With GGA-PBEsol, we obtain for a MgSc$_{2}$Pd$_{4}$Sn(11$\bar{2}$0) slab [R$\bar{3}$m] (film thickness 11.4 Å) a density of states within about 0.2 eV of the Fermi level of 0.516 states/eV per atom.
Calculations on the (100) surface of Mo2Sb3 [C2/m] (5.9 Å film) with LDA yield a density of states within about 0.2 eV of the Fermi level of 0.455 states/eV per atom.
With HSE, we obtain for Ni$_{3}$AuSn$_{6}$ [R$\bar{3}$m] a density of states within about 0.2 eV of the Fermi level of 0.298 states/eV per atom.
Calculations on a sheet of Nb3VTe8 [R-3m] (2 layers) with rVV10 (remark: not the ground state) yield a density of states within about 0.2 eV of the Fermi level of 0.544 states/eV per atom, a spin polarisation near the Fermi level of 9.44 % and a largest spin moment on one atom of 1.723 μB.
With optB88-vdW, we obtain for TiV$_{4}$Cr [C2/m] a density of states within about 0.2 eV of the Fermi level of 1.583 states/eV per atom.
With r²SCAN, we obtain for Ta3Nb4Mn [P4/mmm] (remark: doubtful: the cells may be in different spin or electronic states, so their differences needn't come from the stated change) a density of states within about 0.2 eV of the Fermi level of 1.044 states/eV per atom.
With HSE12, we obtain for a Mg$_{2}$LaZn$_{2}$(100) slab [I4/mmm] (film thickness 8.6 Å) a density of states within about 0.2 eV of the Fermi level of 0.560 states/eV per atom.
With mBEEF, we obtain for the (100) surface of NaNiO2 [Pmmn] (11.2 Å film) a density of states within about 0.2 eV of the Fermi level of 0.308 states/eV per atom, a spin polarisation near the Fermi level of -13.38 % and a largest spin moment on one atom of 1.560 μB.
With r²SCAN, we obtain for the (10-10) surface of Sr2Au3Ga6 [P-62m] (6.8 Å film) a density of states within about 0.2 eV of the Fermi level of 0.384 states/eV per atom.
With PBEsol+SOC, we obtain for a thin film exposing the (001) face of CoNi$_{2}$Al$_{2}$ (approximately 7 Å thick, indexed in the ordered unit cell, with Cu on the outermost Ni sites) a density of states within about 0.2 eV of the Fermi level of 0.413 states/eV per atom, a largest spin moment on one atom of 0.311 μB and a largest orbital moment on one atom, in size of 0.009 μB.
Calculations on a USbS(100) slab [P4/nmm] (film thickness 4.0 Å) with GGA-PBEsol yield a density of states within about 0.2 eV of the Fermi level of 2.051 states/eV per atom, a spin polarisation near the Fermi level of 87.26 % and a largest spin moment on one atom of 2.178 μB.
Calculations on a LiMgPdSn-type CrFeCoGe(110) slab (film thickness 4.0 Å) with GGA-PBEsol (remark: doubtful) yield a density of states within about 0.2 eV of the Fermi level of 1.138 states/eV per atom, a spin polarisation near the Fermi level of 46.49 % and a largest spin moment on one atom of 2.201 μB.
With LDA, we obtain for the (10-10) surface of Zr2N [P-3m1] (14.1 Å film) a density of states within about 0.2 eV of the Fermi level of 1.040 states/eV per atom.
With rev-vdW-DF2, we obtain for a PdCuZnAl(110) slab [F$\bar{4}$3m] (film thickness 10.6 Å) (remark: doubtful: the k-mesh, or the interpolation on it, may be too coarse) a density of states within about 0.2 eV of the Fermi level of 0.322 states/eV per atom.
Calculations on an Y$_{3}$Cu$_{2}$Al(110) slab [P4/mmm] (film thickness 9.7 Å) with r2SCAN+D3(BJ)-ATM yield a density of states within about 0.2 eV of the Fermi level of 0.776 states/eV per atom.
Calculations on an Ag$_{3}$Cu(10$\bar{1}$0) slab [R$\bar{3}$m] (film thickness 8.1 Å) with GGA-PBEsol yield a density of states within about 0.2 eV of the Fermi level of 0.308 states/eV per atom.